## aminated (001)-oriented monoclinic HfO2 with surface densities of 3.8 nm⁻² for bridging NH2 and 3.8 nm⁻² for bridging OH, O atom (bonded to H and C; donating an H bond to N, donating an H bond to O) of intact adsorbed acetylacetone (enol), surface coverage 0.95 nm⁻²
r²SCAN+rVV10 results
remark: the surface is metastable, as it has a lower form; at best metastable, as a reacted form is lower
bond distance R(O–H): 0.99 Å
bond distance R(O–C): 1.32 Å
d(H···N) of the donated H-bond: 2.26 Å
d(H···O) of the donated H-bond: 1.76 Å
vertical distance above the highest heavy atom of the adsorbate-free surface: 1.9 Å